DFT results

formula & symmetry & method & result \\
\hline
CuPSe$_3$ & #162 & PBEsol with the coupling to phonons & electronic specific heat coefficient γ 19.55 mJ/(mol K²) \\
Ti4RhN2 & I4/mmm & r2SCAN & ρ 6.29 g/cc; decomposition energy (negative if stable) 47 meV/atom; E$_{coh}$ 6.21 eV atom⁻¹; electronic DOS g(E$_F$) 0.66 per eV per atom \\
SnTa2O6 & C2/c & HSE06 & calculated smallest direct band-gap energy E$_g$,dir 3.09 eV \\
Li$_5$VSi$_2$O$_9$ & #1 & r2SCAN & net spin moment 0.00 μ_B/atom \\
Li$_3$CrF$_6$ & #225 & r²SCAN+U & enthalpy of formation -2.95 eV atom⁻¹ \\
antiperovskite Li$_3$OBr & - & r²SCAN+rVV10 & EFG asymmetry parameter η at Li 0.00; C$_Q$(⁷Li) 0.595 MHz \\
defect chalcopyrite HgIn$_2$Te$_4$ & - & r2SCAN & enthalpy of formation -0.41 eV atom⁻¹ \\
SrAg2Sn2Te4 & R-3m & HSE06 & calculated smallest direct band-gap energy E$_g$,dir 1.30 eV \\